3C-silicon carbide (space group No. 216) by r²SCAN+D4 (remark: doubtful: it includes the strain energy of another functional's geometry) → relative total energy (R3m phase taken as zero) -0.59 meV per atom